## zinc germanium dinitride (ZnGeN<sub>2</sub>) [P-4m2, no. 115], temperature: 300, grain: 20
Boltzmann equation in the hybrid HSE06 results
mean lattice thermal conductivity at 300 K by the Boltzmann equation in HSE06: 76.51 W/(m K)
lattice thermal conductivity in its worst direction at 300 K by the Boltzmann equation in HSE06: 65.57 W/(m K)
ratio of the best direction's lattice thermal conductivity to the worst's at 300 K by the Boltzmann equation in HSE06: 1.25
mean width of the phonons, as a share of their frequency, at 300 K by the Boltzmann equation in HSE06: 0.42 %
share of the lattice thermal conductivity that is tunnelling between modes at 300 K by the Boltzmann equation in HSE06: 0.09 %
mean lattice thermal conductivity in HSE06 at 300 K in grains of 20 nm: 12.9 W/(m K)

## TiMnH4 [P4/mmm]
r2SCAN, harmonic results
top of the phonon spectrum by r2SCAN: 1448 cm⁻¹
lowest phonon among the waves that double the cell (negative if imaginary) by r2SCAN: 130 cm⁻¹
ratio of the lowest phonon gap's upper edge to its lower (1 if there is no gap) by r2SCAN: 2.48
harmonic heat capacity per volume at 298 K by r2SCAN: 2.4 MJ/(m³·K)